Q: What does LAK on r²SCAN geometries give for an O atom (bonded to 1 In, 1 Ga and 1 Zn; 3.83 Å from the defect) at interstitial H (charge -1; as H on metal; nearest metals In at 1.9 Å, In at 2.0 Å, Ga at 3.2 Å, Ga at 3.3 Å and Ga at 3.4 Å) in amorphous-phase InGaZnO4 (remark: such values missed their lab check; a learned potential made the glass; usually not the lowest form at this charge; includes a lasting rearrangement of the glass; the sign means little, as η is near 1)?
A: The C_Q(¹⁷O) is -4.60 MHz.